Simulation summary

compound  space group  system  functional  remark  most positive stable charge [e]  lowest stable defect charge state [e]
ZrO2  P4_2/nmc  zinc interstitial defect  HSE06  a further charge may be stable; a lower state may be missing; this method missed its lab check  2  0.00